Simulation summary

rev-vdW-DF2//r²SCAN+rVV10 run on pristine (100) surface of TiN, reaction C8H11O2Si* + H2 → C8H12O2Si + H* at a full inhibitor layer of trimethoxy(phenyl)silane (bound by SiPh(OMe)3 → SiC8H11O2* + CH3O*; 1.1 per nm²), 1.78 nm² cell (remark: r2SCAN+rVV10 missed its lab check on layers' densities and losses; other bonds change too) finished: reaction energy from the separated reactants to the separated products = 2.19 eV
r²SCAN+rVV10 run on amorphous HfO2 with 6.7 OH per nm², reaction O-H* + GaMe3 → O-GaMe2* + CH4 (GaMe3 = trimethylgallium) at a full inhibitor layer of aniline (bound by aniline + OH* → C6H6N* + H2O; 4.2 per nm²), less one molecule per cell,, 1.19 nm² cell (remark: one patch of a glass that a learned potential made) finished: Bader net atomic charge of the reacting H at the saddle point = 0.45 e, Bader net atomic charge of the reacting Ga at the saddle point = 1.43 e, Bader net atomic charge of the reacting C at the saddle point = -0.47 e
r²SCAN+rVV10 run on clean (110) surface of tungsten, (cyclopentadienyl)tris(dimethylamido)hafnium adsorbed on a full inhibitor layer of 1-octanethiol (bound by OctSH → C8H17S* + ½ H2; 6.1 per nm²), 1.48 nm² cell finished: minimum H(molecule)–C(inhibitor) distance = 2.70 Å, precursor Hf height above the top non-hydrogen atom of the undisturbed layer = 4.3 Å, net Bader charge of the adsorbed molecule = 0.01 e
transition-state theory on optB88-vdW//r²SCAN+rVV10 run on amorphous SiO₂ with an OH density of 4.1 nm⁻² and an adsorbed O-Ru(cymene)(chd·H)* left by O-H* + Ru(cymene)(chd), reaction Ru(cymene)(chd·H)* + H2 → RuH(cymene)(chd·H)* + H* (with that H on an atom that held the fragment), 1.45 nm² cell, gas at 10 Pa (remark: not checked against measurements; a lower path may exist; one patch of a glass that a learned potential made; the precursor's own reaction is doubtful; the slab has a lower form) finished: Arrhenius activation energy of the reaction from the adsorbed state at 250 °C = 1.14 eV, log10 of the forward rate constant from the adsorbed state (s⁻¹) at 250 °C = -1.2, log10 of the site-normalised forward rate (s⁻¹) at 250 °C, reverse step neglected = -7.0
transition-state theory on rev-vdW-DF2//r²SCAN+rVV10 run on bare Ru(0001), reaction HfCl4 → HfCl3* + Cl* at a full inhibitor layer of CF3C2H4SH (bound by CF3C2H4SH → C3H4SF3* + ½ H2; 5.7 per nm²), 1.57 nm² cell, gas at 10 Pa (remark: not checked against measurements; an inhibitor lifts off the surface, over an unknown barrier; from a constrained structure, not a true saddle; includes a rearrangement of the surface; the final products' energy is unknown; the inhibitors move aside, over an unknown barrier; the top may be a constrained point on the way into the layer; with estimated vibrations) finished: log10(r_net / s⁻¹) per site at 150 °C, competing reactions neglected = -37.1, log10(r_net / s⁻¹) per site at 250 °C, competing reactions neglected = -30.1, log10(r_net / s⁻¹) per site at 350 °C, competing reactions neglected = -25.3